Simulation summary

With r2SCAN, we obtain for BaLaCu4 in P6/mmm, #191 an electron-phonon resistivity at 300 K of 36.3 μΩ cm.